Simulation summary

r2SCAN+rVV10 predicts that the (010) orthorhombic Pr₃GaTe₂ surface [Fddd] has an electron work function of 3.5 eV.
r2SCAN+rVV10 predicts that the (151) orthorhombic LaGeBi surface [Cmcm] has an electron work function of 4.0 eV.
r²SCAN gives the (210) surface of CuAgZn2 [Fm-3m] an electron work function of 4.4 eV.
r²SCAN gives the (110) tetragonal Ni₃RhAl₄ surface [P4/mmm] (treated as non-magnetic) an electron work function of 4.8 eV.
PBEsol predicts that the (011̄5) rhombohedral ordered Zr₀.₇₅Ti₀.₂₅N surface [R3̄m] has an electron work function of 2.8 eV.
r²SCAN predicts that the (11-22) surface of Hf5Al3C [P63/mcm] has an electron work function of 3.8 eV.
r²SCAN predicts that the (101̄0) hexagonal ErRhIn surface [P6̄2m] has an electron work function of 3.4 eV.
r²SCAN gives the (010) surface of Y3Ni2Ge3 [Cmcm] (no spin) an electron work function of 2.9 eV.
r²SCAN predicts that the (100) cubic BaLaRh₄ surface [F4̄3m] has an electron work function of 2.4 eV.
r²SCAN predicts that the (101̄3) hexagonal ScNi₂Ge surface [P6₃/mmc] (treated as non-magnetic) has an electron work function of 3.9 eV.
r²SCAN predicts that the (31-1) surface of Hf2Cr2C3 [C2/m] has an electron work function of 3.9 eV.
r²SCAN predicts that the (21̄1̄2) trigonal Ta₆CN surface [P3̄1c] has an electron work function of 4.4 eV.
r²SCAN gives the (011̄5) rhombohedral RhCu₄ surface [R3̄m] an electron work function of 4.9 eV.
r2SCAN+rVV10 predicts that the (011) surface of NaTl [Cmcm] has an electron work function of 3.0 eV.
r²SCAN predicts that the (21̄1̄6) rhombohedral Ba₆PtCu surface [R3̄] has an electron work function of 2.4 eV.
r²SCAN gives the (22-1) surface of Sc5O2 [C2/c] an electron work function of 3.3 eV.